DFT results

* orthorhombic Ti9WGe6 in Amm2: GGA-PBE density of states within about 0.4 eV of the Fermi level 0.804 states/eV per atom
* TiSnF8 in Cmmm: PET-MAD-S 1.6+D3(BJ) (machine-learned potential) bulk modulus 51 GPa
* monoclinic MnCoSb4(110) surface in P2/m, film thickness 5.7 Å: GGA-PBEsol mean distance to the nearest neighbour 2.387 Å, distance between the film's outermost nuclei 3.589 Å, shortest distance between two atoms 1.942 Å
* monoclinic zinc tungstate (ZnWO4) in C2/c, two-dimensional structure, 2-layer-thick film: HSE06@PBE calculated smallest direct gap 5.410 eV
* monoclinic Ge5SiP6 in Cm: MACE-MPA-0+D3(BJ) (machine-learned potential) volume 20.6 Å³/atom
* CuPt-ordered InGaAs2: MACE-MPA-0 (machine-learned potential) volume 26.8 Å³/atom
* trigonal palladium thiophosphate (Pd3P2S8) in P-3m1, two-dimensional structure, 2-layer-thick film: PBE+D3(BJ) ionization energy 6.25 eV
* hexagonal Rb6PAs in P-6m2, neutral Rb monovacancy (V_Rb) (next to 3 As, 1 P and 7 Rb), 24-atom supercell, referenced to the pure elements: PBEsol+D3(BJ) (remark: doubtful: it includes the strain energy of another functional's geometry) defect formation energy 1.05 eV
* Si9C in Imm2, (100) surface, 5.5 Å film: GGA-PBEsol mean distance to the nearest neighbour 2.123 Å, distance between the film's outermost nuclei 4.612 Å, shortest distance between two atoms 1.797 Å
* tetragonal Li3Cl2I(100) surface in I4/mmm, film thickness 5.8 Å: LDA (remark: doubtful: the cell's symmetry or starting geometry may have kept it from a lower structure) surface energy 0.34 J/m2
* hexagonal LaThRu6B4 in P6/mmm: r2SCAN+SOC energy of formation -0.50 eV/atom
* α-diniobium carbide(100) surface in Pnma, film thickness 21.7 Å: GGA-PBEsol work function 3.35 eV
* cubic germanium telluride in Fm-3m: GGA-PBEsol lattice constant a 5.893 Å, density 6.500 g/cm³, mean distance to the nearest neighbour 2.946 Å, shortest distance between two atoms 2.946 Å; vs lab value: a = 6.01 Å (rocksalt), density = 6.16 g/cm³ (cubic, 298 K)
* orthorhombic tantalum pentoxide (Ta2O5) in Cmmm, (110) facet, film thickness 7.3 Å: LDA mean distance to the nearest neighbour 1.884 Å, distance between the film's outermost nuclei 5.901 Å, shortest distance between two atoms 1.833 Å
* monoclinic BaCa2F6 in C2/m: GGA-PBE lattice constant a 7.128 Å, lattice constant b 12.11 Å, lattice constant c 4.106 Å, density 3.799 g/cm³, mean distance to the nearest neighbour 2.433 Å, mean distance from Ba to its 8 nearest neighbours 2.633 Å
* tetragonal LaRh2B2C(100) surface in I4/mmm, film thickness 7.7 Å: r²SCAN calculated band gap 0.00 eV
* orthorhombic Si2SnGe in Pmm2, Al atom occupying a Si lattice site (Al_Si) (next to 4 Sn), 1-in-12 replacement: r2SCAN+rVV10 (remark: doubtful: it includes the strain energy of another functional's geometry) substitution energy 0.48 eV
* InGa2AlO6 in Cm, Co substituting for Ga (site 1 of 2), 1 in 6: GGA-PBE net spin moment of the cell 4 μB, largest spin moment on one atom 2.937 μB
* HfZrMo2W2 in Imm2: SevenNet-0 (machine-learned potential) bulk modulus 205 GPa
* monoclinic BaSrHfZrO6 in P2/m: LDA (remark: doubtful: it includes the strain energy of another functional's geometry) energy of mixing from BaSrZr2O6 and BaSrHf2O6 in the Cmmm structure 0.510 meV/atom
* rhombohedral bismuth sulfide (Bi2S3) in R-3m, two-dimensional structure, 2-layer-thick film: HSE06@PBE calculated smallest direct gap 1.267 eV; vs lab value: Bi2S3 (Pnma): smallest direct gap = 1.7 eV (electrodeposited film)
* orthorhombic Hf3CN2 in Fmmm: GGA-PBE volume 12.0 Å³/atom
* cubic W3Ni(111) surface in Pm-3m, film thickness 8.9 Å: GGA-PBEsol density of states within about 0.2 eV of the Fermi level 1.111 states/eV per atom
* orthorhombic NbSn2 in Fddd: GGA-PBE energy of formation -0.13 eV/atom
* orthorhombic Sn3SiGe4 in Amm2: GGA-PBE energy of formation 0.22 eV/atom
* trigonal MnNiSeTe in P3m1, P atom occupying a Te lattice site (P_Te), x_P = 11.1%: GGA-PBE lattice constant a 3.847 Å, lattice constant c 5.740 Å, mean distance from the doped site to its 6 nearest neighbours 2.271 Å, change in volume per atom -2.421 %
* cubic CaHgBi in F-43m, Cd atom occupying a Hg lattice site (Cd_Hg), 1-in-8 replacement: vdW-DF (remark: doubtful: it includes the strain energy of another functional's geometry) substitution energy 0.18 eV
* rhombohedral MgNiO2 in R-3m, neutral O monovacancy (V_O), 28 atoms per supercell: GGA-PBE mean outward shift of the defect site's first shell of neighbours -0.021 Å, largest shift of a host atom 0.150 Å
* orthorhombic calcium magnesium silicide (CaMgSi) in Pnma, (010) facet, film thickness 4.4 Å: r²SCAN work function 2.71 eV
* orthorhombic WMoGe2Si2 in Cmmm, Ga atom occupying a Ge lattice site (Ga_Ge), 1-in-12 replacement: GGA-PBE density of states within about 0.4 eV of the Fermi level 0.213 states/eV per atom
* alpha-quartz silica(0001) surface in P3221, film thickness 5.5 Å: LAK electron affinity 4.63 eV; vs lab value: SiO2 (amorphous): electron affinity = 0.9 eV (298 K)
* brannerite cadmium metavanadate(010) surface, film thickness 7.1 Å: GGA-PBEsol surface energy 0.68 J/m2